DFT results

With r²SCAN, we obtain for orthorhombic Mg6Pt2Au (Immm, no. 71) a N(E_F) with SOC of 0.31 per eV per atom. Calculations on tetragonal LiPaAsO (P4/nmm, no. 129) with r²SCAN yield a N(E_F) with SOC of 0.39 per eV per atom. Calculations on FrLuCuS3 (Cmcm) with r2SCAN+rVV10 yield a N(E_F) with SOC of 0.52 per eV per atom. With r²SCAN, we obtain for HfVAl (Cmcm) a N(E_F) with SOC of 0.56 per eV per atom and an E_coh with spin-orbit coupling of 5.03 eV atom⁻¹. Calculations on triclinic In3Ga4Sn2 (P-1, no. 2) with r²SCAN yield a N(E_F) with SOC of 0.38 per eV per atom. With r²SCAN, we obtain for rhombohedral Sc6TaO12 (R-3, no. 148) a N(E_F) with SOC of 0.43 per eV per atom and an E_coh with spin-orbit coupling of 7.03 eV atom⁻¹. Calculations on orthorhombic Sc6Ir5Cu (Immm, no. 71) with r²SCAN yield a N(E_F) with SOC of 0.39 per eV per atom and an E_coh with spin-orbit coupling of 5.97 eV atom⁻¹. With r2SCAN+rVV10, we obtain for triclinic Ag5Bi2Br12 (P-1, no. 2) a N(E_F) with SOC of 0.23 per eV per atom.